First-principles data

Au3Co3Sn2 [R3m, #160] / r²SCAN / density of states within about 0.2 eV of the Fermi level: 0.579 states/eV per atom / spin polarisation near the Fermi level: -48.23 % / largest spin moment on one atom: 1.886 μB
AgAu2Cu2In [I4mm, #107] / GGA-PBEsol / density of states within about 0.2 eV of the Fermi level: 0.343 states/eV per atom
CoFe2Ni2Pd3 [Pmmm, #47] / LDA (remark: doubtful) / density of states within about 0.2 eV of the Fermi level: 0.703 states/eV per atom
cubic Laves phase Al2Dy / GGA-PBE (remark: not the ground state) / density of states within about 0.2 eV of the Fermi level: 2.127 states/eV per atom / spin polarisation near the Fermi level: -68.46 % / largest spin moment on one atom: 4.621 μB [measured: ordered moment = 9.5 μB (C15, for Dy, neutron diffraction)]
N2TiZr [P-6m2, #187] / GGA-PBE / density of states within about 0.2 eV of the Fermi level: 0.289 states/eV per atom / mean Fermi velocity: 4.053 10⁵ m/s
CuKN2V [P-4m2, #115], biaxial ε_∥ = -1%, (001) plane / r²SCAN / density of states within about 0.2 eV of the Fermi level: 0.245 states/eV per atom
CuPt3 [Pmmm, #47] / SCAN / density of states within about 0.2 eV of the Fermi level: 1.268 states/eV per atom / mean Fermi velocity: 2.915 10⁵ m/s
MnP-type NiSi [Pnma], +1% uniaxial strain along [010] / GGA-PBE / density of states within about 0.2 eV of the Fermi level: 0.253 states/eV per atom / energy relative to the unstrained cell: 0.395 meV/atom / uniaxial stress, positive in tension: 1.016 GPa
Pt3Se5Te [P31m, #157], [11-20] axis strained uniaxially by +1.5% / rev-vdW-DF2 / density of states within about 0.2 eV of the Fermi level: 0.295 states/eV per atom / energy relative to the unstrained cell: 1.639 meV/atom / uniaxial stress, positive in tension: 1.690 GPa
cubic perovskite NbO3Sr [Pm-3m, #221], biaxial ε_∥ = -2.25%, (110) plane / LDA / density of states within about 0.2 eV of the Fermi level: 0.217 states/eV per atom / energy relative to the unstrained cell: 14.26 meV/atom / mean in-plane stress, positive in tension: -8.307 GPa
SbBN2 [Pmmn], at 1.5 GPa / LDA / density of states within about 0.2 eV of the Fermi level: 0.281 states/eV per atom
B2 AuZn [Pm-3m, #221] / SCAN / density of states within about 0.2 eV of the Fermi level: 0.224 states/eV per atom
Ir2Sb [Fm-3m, #225] / GGA-PBE / density of states within about 0.2 eV of the Fermi level: 0.348 states/eV per atom / mean Fermi velocity: 9.345 10⁵ m/s / shear modulus (Hill average): 56.72 GPa / Young's modulus (Hill average): 155.8 GPa / elastic constant C11: 295.2 GPa / elastic constant C12: 160.4 GPa
N2TaV [P4/mmm, #123], under 2.5 GPa pressure / GGA-PBEsol / density of states within about 0.2 eV of the Fermi level: 0.719 states/eV per atom
BaCaO6Ru2 [Imm2, #44], cell parameters taken from BaSrRu2O6 / PW91 / density of states within about 0.2 eV of the Fermi level: 0.440 states/eV per atom / spin polarisation near the Fermi level: -31.74 % / largest spin moment on one atom: 1.242 μB
AlAsC2Ti4 [P-6m2, #187] / GGA-PBEsol / density of states within about 0.2 eV of the Fermi level: 0.524 states/eV per atom
L12 LaSn3 [Pm-3m] / r²SCAN (remark: doubtful) / density of states within about 0.2 eV of the Fermi level: 0.558 states/eV per atom / mean Fermi velocity: 6.595 10⁵ m/s
rock-salt CV [Fm-3m, #225] / GGA-PBEsol / density of states within about 0.2 eV of the Fermi level: 0.541 states/eV per atom / mean Fermi velocity: 4.819 10⁵ m/s
AsTi [Fm-3m, #225], biaxial ε_∥ = -4.5%, (001) plane / WC / density of states within about 0.2 eV of the Fermi level: 0.669 states/eV per atom / mean Fermi velocity: 4.889 10⁵ m/s / energy relative to the unstrained cell: 86.20 meV/atom / mean in-plane stress, positive in tension: -20.16 GPa
NbSiAs [P4/nmm] / GGA-PBE / density of states within about 0.2 eV of the Fermi level: 0.209 states/eV per atom
FeMn2Ni3 [P4mm, #99] / GGA-PBEsol / density of states within about 0.2 eV of the Fermi level: 1.397 states/eV per atom / spin polarisation near the Fermi level: 20.56 % / largest spin moment on one atom: 2.038 μB
NbS2Se2W, isolated sheet, ε_biax = +1.5% in plane / GGA-PBEsol / density of states within about 0.2 eV of the Fermi level: 0.549 states/eV per atom / energy relative to the unstrained cell: 5.827 meV/atom / mean in-plane stress, positive in tension: 2.093 N/m
Ge3Ni4Si [Pm, #6] / r²SCAN / density of states within about 0.2 eV of the Fermi level: 0.298 states/eV per atom
CoFe [R-3m] / r²SCAN / density of states within about 0.2 eV of the Fermi level: 0.760 states/eV per atom / mean Fermi velocity: 3.533 10⁵ m/s / spin polarisation near the Fermi level: -67.91 % / largest spin moment on one atom: 2.769 μB [measured: CoFe (Pm-3m): ordered moment = 2.9 μB (for Fe)]
O4VW [Cmmm, #65], under uniaxial strain of +2.4% in the [100] direction, other dimensions fixed / WC / density of states within about 0.2 eV of the Fermi level: 0.487 states/eV per atom / spin polarisation near the Fermi level: 32.88 % / largest spin moment on one atom: 1.501 μB / energy relative to the unstrained cell: 11.34 meV/atom / uniaxial stress, positive in tension: 14.16 GPa
Al7Sn [P4/mmm, #123] / GGA-PBE (remark: doubtful) / density of states within about 0.2 eV of the Fermi level: 0.389 states/eV per atom
Cl2NNa4P [P3m1, #156] / r²SCAN / density of states within about 0.2 eV of the Fermi level: 0.169 states/eV per atom
NbPdS6Ta, isolated sheet / optB86b-vdW / density of states within about 0.2 eV of the Fermi level: 0.161 states/eV per atom
SSeV [P3m1, #156], +1.6% biaxial strain in (0001), no Poisson relaxation / PBE+D3(BJ) / density of states within about 0.2 eV of the Fermi level: 0.594 states/eV per atom / spin polarisation near the Fermi level: 1.64 % / largest spin moment on one atom: 0.608 μB / energy relative to the unstrained cell: 4.273 meV/atom / mean in-plane stress, positive in tension: 2.463 GPa
MgScCH [P4/mmm, #123] / GGA-PBEsol / density of states within about 0.2 eV of the Fermi level: 0.141 states/eV per atom / shear modulus (Hill average): 97.02 GPa / Young's modulus (Hill average): 229.6 GPa / elastic constant C11: 248.3 GPa / elastic constant C12: 74.61 GPa / elastic constant C13: 34.32 GPa
Ba2CaReS6 [I4/m], -3% uniaxial strain along [001] / GGA-PBEsol / density of states within about 0.2 eV of the Fermi level: 0.482 states/eV per atom / energy relative to the unstrained cell: 5.637 meV/atom / uniaxial stress, positive in tension: -2.570 GPa
CoCuFePd [Pmmm, #47], biaxial ε_∥ = +3%, (001) plane / GGA-PBEsol / density of states within about 0.2 eV of the Fermi level: 0.901 states/eV per atom / mean Fermi velocity: 2.812 10⁵ m/s / spin polarisation near the Fermi level: -63.73 % / largest spin moment on one atom: 2.956 μB / energy relative to the unstrained cell: 16.68 meV/atom / mean in-plane stress, positive in tension: 6.958 GPa